Computed values

single GeSe sheet adopting the SnS crystal structure, uniform polarization reversal at fixed lattice by r²SCAN+rVV10 (remark: not checked against measurements; the gap closes away from the polar form, so it's sensitive to the k-mesh) -> polarisation switching barrier 391.85 meV per 4-atom cell
single GeS sheet adopting the SnS crystal structure, at -1% biaxial strain, uniform polarization reversal at fixed lattice by r²SCAN (remark: not checked against measurements) -> polarisation switching barrier 655.05 meV per 4-atom cell